Calculated properties

We ran r2SCAN on K$_3$YSb$_2$O$_6$ (P-3m1) and found that its conduction-band effective mass is 0.82 m_0.

When FrRb$_5$F$_6$ (C2/m) is calculated with r2SCAN, the conduction-band effective mass is 0.45 m_0.

We ran r²SCAN+U+rVV10 on KTl2TiBr6 (P-1) and found that its conduction-band effective mass is 4.10 m_0.

We ran r²SCAN+U on MgV$_4$O$_{10}$ (P-1) and found that its conduction-band effective mass is 3.70 m_0.

We ran r2SCAN on RbSr2CdF8 (Pmmm) and found that its conduction-band effective mass is 36.00 m_0.

We ran r2SCAN on LiCa$_2$Fe$_2$N$_3$ (C2/c) and found that its conduction-band effective mass is 1.30 m_0.

We ran r²SCAN+U+rVV10 on CrUI6 (C2/m) and found that its conduction-band effective mass is 3.20 m_0.

We ran r²SCAN+rVV10 on Tl$_2$CeYS$_4$ (P2/m) and found that its conduction-band effective mass is 3.90 m_0.

We ran r²SCAN+U on NiGe(BO$_3$)$_2$ (R-3) and found that its conduction-band effective mass is 6.80 m_0.

When trigonal Sr3EuN2I2 (P3m1, #156) is calculated with r²SCAN+rVV10, the conduction-band effective mass is 0.89 m_0.

We ran r2SCAN on CsLiPuO$_3$ (P2$_1$/m) and found that its conduction-band effective mass is 14.00 m_0.

When Li$_3$ZrV$_2$Se$_6$ (C2/m) is calculated with r2SCAN, the conduction-band effective mass is 23.00 m_0.

When Ba$_2$RuO$_2$Se$_2$ (C2/m) is calculated with r2SCAN, the conduction-band effective mass is 1.20 m_0.

When Sr$_3$SeS$_2$ (Immm) is calculated with r²SCAN+rVV10, the conduction-band effective mass is 0.41 m_0.

We ran r²SCAN+U on La2CdCoO6 (R-3) and found that its conduction-band effective mass is 2.30 m_0.

When Ga$_2$BiP (I-42d) is calculated with r²SCAN+rVV10, the conduction-band effective mass is 0.03 m_0.